When rhombohedral Ga2O3(10-11)/tetragonal GeO2(101) is calculated with r2SCAN+rVV10 with HSE06 band edges, the valence band step from GeO2 to Ga2O3 is -0.952 eV and the conduction band step from GeO2 to Ga2O3 is -0.0671 eV. When SiO2(101) (P41212)/monoclinic As2Te3(100) is calculated with r2SCAN+rVV10 with HSE06 band edges, the valence band step from As2Te3 to SiO2 is -3.98 eV and the conduction band step from As2Te3 to SiO2 is 2.91 eV. We ran r2SCAN+rVV10 with HSE06 band edges on cubic NaF(100)/tetragonal OsAl2(001), lattice match 2 and found that its valence band step from OsAl2 to NaF is -6.93 eV and its conduction band step from OsAl2 to NaF is 0.876 eV. We ran r2SCAN+rVV10 with HSE06 band edges on cubic ZnS(111)A/trigonal Ge2Sb2Te5(0001), lattice match 2 and found that its valence band step from Ge2Sb2Te5 to ZnS is -0.946 eV and its conduction band step from Ge2Sb2Te5 to ZnS is 2.12 eV. We ran r2SCAN+rVV10 with HSE06 band edges on Pm-3m CsCl(110) on Pm-3m CsAu(110) and found that its valence band step from CsAu to CsCl is -3.17 eV and its conduction band step from CsAu to CsCl is 2.35 eV. When P4/nmm BaHfN2(001) on I4/mmm Ba2ZnN2(001) is calculated with r2SCAN+rVV10 with HSE06 band edges, the valence band step from Ba2ZnN2 to BaHfN2 is -0.431 eV and the conduction band step from Ba2ZnN2 to BaHfN2 is 0.528 eV. When cubic K2S(110)/orthorhombic GeAsSe(001) is calculated with r2SCAN+rVV10 with HSE06 band edges, the valence band step from GeAsSe to K2S is 0.557 eV and the conduction band step from GeAsSe to K2S is 1.64 eV. We ran r2SCAN+rVV10 with HSE06 band edges on cubic NaCl(110)/orthorhombic CsS(011) and found that its valence band step from CsS to NaCl is -2.96 eV and its conduction band step from CsS to NaCl is 1.02 eV. We ran r2SCAN+rVV10 with HSE06 band edges on cubic KCl(100)/cubic AlSb(100) and found that its valence band step from AlSb to KCl is -4.03 eV and its conduction band step from AlSb to KCl is 1.01 eV. When P21/c Ag2SiS3(001) on P42/mnm SnO2(110) is calculated with r2SCAN+rVV10 with HSE06 band edges, the valence band step from SnO2 to Ag2SiS3 is 2.65 eV and the conduction band step from SnO2 to Ag2SiS3 is 2.30 eV. When cubic LiCl(100)/tetragonal MgSiAs2(001) is calculated with r2SCAN+rVV10 with HSE06 band edges, the valence band step from MgSiAs2 to LiCl is -3.94 eV and the conduction band step from MgSiAs2 to LiCl is 2.20 eV. When cubic ZnTe(110)/cubic ZrO2(110) is calculated with r2SCAN+rVV10 with HSE06 band edges, the valence band step from ZrO2 to ZnTe is 2.58 eV and the conduction band step from ZrO2 to ZnTe is -0.383 eV.